We ran PBE0@PBE on 2H-SiC [P6₃mc] (-0.5% uniaxial strain along [11-20]) and found that its theoretical band gap is 3.8 eV. As measured, unstrained SiC (2H, P63mc) has a band gap of 3.3 eV (indirect).